{"formula": "AgO", "sg": "P2/m", "expt.": "AgO (P21/c): density = 7.4 g/cm³ (pycnometer)", "xc": "r2SCAN meta-GGA", "crystallographic density Dx [g cm⁻³]": 7.43, "formation energy ΔEcp relative to the most competing phases [meV per atom]": 19, "atomisation energy per atom [eV/atom]": 2.99, "total DOS at the Fermi energy [per eV per atom]": 0.39}
{"formula": "Na3NbO4", "sg": "R3m", "expt.": "Na3NbO4 (cubic): density = 3.83 g/cm³", "xc": "r2SCAN meta-GGA", "crystallographic density Dx [g cm⁻³]": 3.45, "formation energy ΔEcp relative to the most competing phases [meV per atom]": 142, "atomisation energy per atom [eV/atom]": 4.92}
{"formula": "Tl2CdGeTe4", "sg": "I-42m", "xc": "r²SCAN+rVV10", "crystallographic density Dx [g cm⁻³]": 7.24, "atomisation energy per atom [eV/atom]": 2.84}
{"formula": "KNaAgBi", "sg": "P4/nmm", "xc": "r²SCAN+rVV10", "crystallographic density Dx [g cm⁻³]": 5.89, "formation energy ΔEcp relative to the most competing phases [meV per atom]": 141, "atomisation energy per atom [eV/atom]": 2.19, "total DOS at the Fermi energy [per eV per atom]": 0.01}
{"formula": "RbN3", "sg": "C2/m", "expt.": "RbN3 (I4/mcm): density = 2.79 g/cm³", "xc": "r²SCAN+rVV10", "crystallographic density Dx [g cm⁻³]": 2.99, "formation energy ΔEcp relative to the most competing phases [meV per atom]": 17, "atomisation energy per atom [eV/atom]": 4.03}
{"formula": "KGeP", "sg": "P63mc", "xc": "r²SCAN+rVV10", "crystallographic density Dx [g cm⁻³]": 3.19, "atomisation energy per atom [eV/atom]": 3.24}
{"formula": "LiCuCdS2", "sg": "P3m1", "xc": "r2SCAN meta-GGA", "crystallographic density Dx [g cm⁻³]": 4.50}
{"formula": "TaSeF3", "sg": "Imm2", "xc": "r²SCAN+rVV10", "crystallographic density Dx [g cm⁻³]": 5.39, "formation energy ΔEcp relative to the most competing phases [meV per atom]": 181, "atomisation energy per atom [eV/atom]": 5.31}